Simulation summary

We ran DFT-r2SCAN on Ba2NiRhIn4 [Amm2] and found that its R(450 nm) is 47 %, its R(550 nm) is 44 %, its R(633 nm) is 51 % and its R(650 nm) is 52 %. When Al3RhScY2Ge2 [Amm2, orthorhombic] is calculated with DFT-r2SCAN, the R(450 nm) is 51 %, the R(550 nm) is 48 %, the R(633 nm) is 49 % and the R(650 nm) is 48 %. When Al5Cu3Ba2 [Ibam, orthorhombic] is calculated with DFT-r2SCAN, the R(450 nm) is 51 %, the R(550 nm) is 51 %, the R(633 nm) is 58 % and the R(650 nm) is 59 %. We ran r2SCAN+rVV10 on BaCuBi2 [Cmcm] and found that its R(450 nm) is 44 %, its R(550 nm) is 42 %, its R(633 nm) is 46 % and its R(650 nm) is 47 %. When Ca2Rh4Ga3Ge [P-4m2] is calculated with DFT-r2SCAN, the R(450 nm) is 57 %, the R(550 nm) is 60 %, the R(633 nm) is 59 % and the R(650 nm) is 59 %. When ordered Zr0.5Ti0.5Rh [P4/mmm, tetragonal] is calculated with DFT-r2SCAN, the R(450 nm) is 45 %, the R(550 nm) is 53 %, the R(633 nm) is 57 % and the R(650 nm) is 57 %. We ran DFT-r2SCAN on YPt2In2 [P4/nmm] and found that its R(450 nm) is 41 %, its R(550 nm) is 49 %, its R(633 nm) is 58 % and its R(650 nm) is 60 %. We ran DFT-r2SCAN on Ga3IrMg3 [C2/m, monoclinic] and found that its R(450 nm) is 59 %, its R(550 nm) is 60 %, its R(633 nm) is 65 % and its R(650 nm) is 66 %. We ran DFT-r2SCAN on AlIn2Mg [P4mm, tetragonal] and found that its R(450 nm) is 91 %, its R(550 nm) is 91 %, its R(633 nm) is 91 % and its R(650 nm) is 91 %. When Zr5ScP6 [C2/m, monoclinic] is calculated with DFT-r2SCAN, the R(450 nm) is 38 %, the R(550 nm) is 35 %, the R(633 nm) is 35 % and the R(650 nm) is 35 %. We ran DFT-r2SCAN on VP2 [C2/m] and found that its R(450 nm) is 49 %, its R(550 nm) is 47 %, its R(633 nm) is 46 % and its R(650 nm) is 46 %. When Hf2MoPt [Fm-3m] is calculated with DFT-r2SCAN, the R(450 nm) is 47 %, the R(550 nm) is 52 %, the R(633 nm) is 58 % and the R(650 nm) is 58 %. We ran DFT-r2SCAN on ScZrAl [I4mm] and found that its R(450 nm) is 46 %, its R(550 nm) is 57 %, its R(633 nm) is 54 % and its R(650 nm) is 55 %. We ran DFT-r2SCAN on AlAg2Mg [Fm-3m, cubic] and found that its R(450 nm) is 70 %, its R(550 nm) is 63 %, its R(633 nm) is 57 % and its R(650 nm) is 55 %. When Os2LaSi2 [I4/mmm, tetragonal] is calculated with DFT-r2SCAN, the R(450 nm) is 39 %, the R(550 nm) is 39 %, the R(633 nm) is 35 % and the R(650 nm) is 36 %. We ran DFT-r2SCAN on PdCa3Sr [Pm-3m, cubic] and found that its R(450 nm) is 59 %, its R(550 nm) is 67 %, its R(633 nm) is 65 % and its R(650 nm) is 66 %. We ran DFT-r2SCAN on AlGa2Zr2 [C2/m, monoclinic] and found that its R(450 nm) is 48 %, its R(550 nm) is 49 %, its R(633 nm) is 52 % and its R(650 nm) is 52 %. When FeNb2B2 [Cmmm, orthorhombic] is calculated with DFT-r2SCAN, the R(450 nm) is 50 %, the R(550 nm) is 51 %, the R(633 nm) is 52 % and the R(650 nm) is 52 %. When AgCu8 [Immm, orthorhombic] is calculated with DFT-r2SCAN, the R(450 nm) is 57 %, the R(550 nm) is 67 %, the R(633 nm) is 72 % and the R(650 nm) is 74 %. We ran DFT-r2SCAN on Pt7Ca2Si12 [P-3, trigonal] and found that its R(450 nm) is 48 %, its R(550 nm) is 51 %, its R(633 nm) is 49 % and its R(650 nm) is 49 %. We ran DFT-r2SCAN on SnCuPtNi [F-43m, cubic] and found that its R(450 nm) is 40 %, its R(550 nm) is 50 %, its R(633 nm) is 48 % and its R(650 nm) is 49 %. When In3RuLa2 [P6_3/mmc, hexagonal] is calculated with DFT-r2SCAN, the R(450 nm) is 55 %, the R(550 nm) is 57 %, the R(633 nm) is 54 % and the R(650 nm) is 53 %. When SnNi2Dy6 [Immm, orthorhombic] is calculated with DFT-r2SCAN, the R(450 nm) is 50 %, the R(550 nm) is 51 %, the R(633 nm) is 54 % and the R(650 nm) is 55 %. We ran DFT-r2SCAN on Hf3NbC2As2 [P3m1] and found that its R(450 nm) is 39 %, its R(550 nm) is 43 %, its R(633 nm) is 51 % and its R(650 nm) is 51 %. We ran DFT-r2SCAN on MgZr2Pd9 [P4/mmm] and found that its R(450 nm) is 61 %, its R(550 nm) is 63 %, its R(633 nm) is 60 % and its R(650 nm) is 59 %. We ran DFT-r2SCAN on SnAg3Y2S6 [C2/m, monoclinic] and found that its R(450 nm) is 26 %, its R(550 nm) is 28 %, its R(633 nm) is 25 % and its R(650 nm) is 26 %. When Au5Sc6 [Immm, orthorhombic] is calculated with DFT-r2SCAN, the R(450 nm) is 32 %, the R(550 nm) is 35 %, the R(633 nm) is 53 % and the R(650 nm) is 55 %. We ran DFT-r2SCAN on ordered IrGe0.5Si0.5 [P2_1/m, monoclinic] and found that its R(450 nm) is 42 %, its R(550 nm) is 40 %, its R(633 nm) is 36 % and its R(650 nm) is 35 %. We ran DFT-r2SCAN on La5Zn5Ga2 [C2/m] and found that its R(450 nm) is 53 %, its R(550 nm) is 57 %, its R(633 nm) is 58 % and its R(650 nm) is 57 %. We ran DFT-r2SCAN on CuAmOSe [P4/nmm] and found that its R(450 nm) is 31 %, its R(550 nm) is 25 %, its R(633 nm) is 21 % and its R(650 nm) is 20 %. We ran DFT-r2SCAN on NiRu5Ga6 [Immm] and found that its R(450 nm) is 42 %, its R(550 nm) is 44 %, its R(633 nm) is 42 % and its R(650 nm) is 42 %. When Ag2MgTeS4 [Imma] is calculated with DFT-r2SCAN, the R(450 nm) is 56 %, the R(550 nm) is 50 %, the R(633 nm) is 48 % and the R(650 nm) is 49 %.